## amorphous SiO2 bearing 4.1 OH groups per square nanometer, C atom (in CH3Ga; bonded to 3 H and Ga) of the adsorbed product of the step O-H* + O-GaMe2* → (O)2GaMe* + CH4 (earlier: GaMe3 binds at O-H and loses Me as CH4), at a coverage of 0.69/nm²
r2SCAN+rVV10 results
remark: one small patch, and a learned potential made the glass; the surface is metastable, as it has a lower form; the product may have lower forms
bond length C-H: 1.09 Å
bond length C-Ga: 1.92 Å
height above the adsorbate-free surface's top heavy atom: 0.8 Å